Calculated properties

- Si2GeSn (space group Pmm2), +1.5% biaxial strain in the (001) plane: DFT-LDA energy relative to the unstrained cell 3.915 meV/atom, mean in-plane stress, positive in tension 1.760 GPa
- N (elemental nitrogen) (space group No. 2), +0.75% uniaxial deformation along [010]: MACE-MPA-0+D3(BJ) (machine-learned potential) energy relative to the unstrained cell 0.016 meV/atom, uniaxial stress, positive in tension 0.030 GPa
- Sc2BC2 (space group No. 139), biaxial ε∥ = +0.75%, (001) plane: MACE-MPA-0 (machine-learned potential) energy relative to the unstrained cell 1.573 meV/atom, mean in-plane stress, positive in tension 2.824 GPa
- NaCa2Ga4 (space group Immm), -2.25% biaxial strain in the (100) plane: MACE-MPA-0 (machine-learned potential) (remark: doubtful: it relaxed to a cell whose proportions differ from the given one's by over 8%) energy relative to the unstrained cell 4.211 meV/atom, mean in-plane stress, positive in tension -1.101 GPa
- Fe4TiMg (space group No. 216), +1% axial strain along [111] at fixed cross-section: SevenNet-0 (machine-learned potential) energy relative to the unstrained cell 0.965 meV/atom, uniaxial stress, positive in tension 2.362 GPa
- Nb2GaScO8 (space group No. 2), biaxial ε∥ = +4.5%, (010) plane: CHGNet 0.3.0+D3(BJ) (machine-learned potential) energy relative to the unstrained cell 35.84 meV/atom, mean in-plane stress, positive in tension 10.94 GPa
- Ga3In3P2As4 (space group No. 156), biaxial ε∥ = +2.4%, (11-20) plane: SG4 energy relative to the unstrained cell 10.12 meV/atom, mean in-plane stress, positive in tension 2.891 GPa
- GaCo3Fe2 (space group No. 164), biaxial ε∥ = +3%, (0001) plane: DFT (PBEsol) (remark: doubtful) energy relative to the unstrained cell 26.01 meV/atom
- Ru3V5 (space group No. 123), biaxial ε∥ = +2.25%, (001) plane: PET-OMat-S (machine-learned potential) energy relative to the unstrained cell 16.60 meV/atom, mean in-plane stress, positive in tension 8.631 GPa
- NiGe2 (nickel digermanide) (space group No. 12), +1.5% uniaxial deformation along [100]: PET-OMat-S (machine-learned potential) energy relative to the unstrained cell 1.012 meV/atom, uniaxial stress, positive in tension 1.209 GPa
- Ag2LaO4 (space group No. 88), +1.5% biaxial strain parallel to (001), zero out-of-plane strain: PET-MAD-S 1.6+D3(BJ) (machine-learned potential) energy relative to the unstrained cell 4.498 meV/atom, mean in-plane stress, positive in tension 3.447 GPa
- Mg2BeZn2Te5 (space group I-4m2), -2.4% uniaxial strain along [110], other dimensions held: PET-OMAD-S (machine-learned potential) energy relative to the unstrained cell 3.131 meV/atom, uniaxial stress, positive in tension -1.473 GPa
- cubic cadmium(II) selenide (space group No. 216), +1.5% uniaxial deformation along [111]: PET-OMAD-S (machine-learned potential) energy relative to the unstrained cell 1.138 meV/atom, uniaxial stress, positive in tension 0.872 GPa
- Hg4SSeTe2 (space group No. 82), biaxial ε∥ = +0.8%, (100) plane: N12 energy relative to the unstrained cell 0.445 meV/atom, mean in-plane stress, positive in tension 0.309 GPa
- K2CaSe2 (space group No. 164), +1.6% biaxial strain parallel to (10-10), zero out-of-plane strain: PET-OMat-S (machine-learned potential) energy relative to the unstrained cell 2.153 meV/atom, mean in-plane stress, positive in tension 0.618 GPa
- LaNd2SnO (space group P4/mmm), -2% biaxial strain in the (001) plane: PET-OMat-S (machine-learned potential) energy relative to the unstrained cell 8.922 meV/atom, mean in-plane stress, positive in tension -3.083 GPa
- Pb2CoTeO6 (space group R-3), +3.6% uniaxial strain along [0001], other dimensions held: PET-OMat-S (machine-learned potential) energy relative to the unstrained cell 10.09 meV/atom, uniaxial stress, positive in tension 6.364 GPa
- Ag2Al (space group Pmmn), -0.5% biaxial strain in the (001) plane: EAM (force field) energy relative to the unstrained cell 0.408 meV/atom, mean in-plane stress, positive in tension -0.786 GPa
- Ir2TiWO8 (space group No. 35), biaxial ε∥ = -0.5%, (100) plane: DFT (PBEsol) energy relative to the unstrained cell 1.170 meV/atom, mean in-plane stress, positive in tension -3.030 GPa
- Hg2TeS (space group P1), +3.6% uniaxial strain along [100], other dimensions held: DFT (PBEsol) energy relative to the unstrained cell 3.092 meV/atom, uniaxial stress, positive in tension 1.007 GPa
- MgZnCo4S8 (space group F-43m), -3% biaxial strain in the (111) plane, other dimensions held: CHGNet 0.3.0 (machine-learned potential) energy relative to the unstrained cell 19.73 meV/atom, mean in-plane stress, positive in tension -6.705 GPa
- Cu2HgGeSe2Te2 (space group Amm2), +3.6% uniaxial strain along [100]: GAM energy relative to the unstrained cell 4.897 meV/atom, uniaxial stress, positive in tension 1.519 GPa
- CdHg3S4 (space group R3m), +2.4% uniaxial strain along [1-100], other dimensions held: Stillinger-Weber (force field) energy relative to the unstrained cell 4.719 meV/atom, uniaxial stress, positive in tension 2.486 GPa
- WMoZr6N12 (space group No. 8), +1% uniaxial deformation along [010]: DFT (PBEsol) energy relative to the unstrained cell 1.168 meV/atom, uniaxial stress, positive in tension 3.217 GPa